First-principles data

When K₂TaNbO₆ (potassium tantalum niobium oxide) (P4/mmm) (at 15 GPa) is calculated with DFT-PBE, the volume is 12 Å³ per atom.
When TiZrN2 (P4/mmm) (at 8 GPa) is calculated with PBEsol+SOC, the density of states within about 0.2 eV of the Fermi level is 0.403 states/eV per atom and the mean Fermi velocity is 7.541 10⁵ m/s.
When cubic sodium tantalum oxide (Pm3̄m) is calculated with DFT-PBEsol (remark: doubtful), the hole mass (harmonic mean over directions) is 1.581 m_e.
We ran RPBE on ordered Hf₀.₅Ti₀.₅O₂ (I4̄m2) (+3% uniaxial strain along [001]) and found that its volume is 13 Å³ per atom.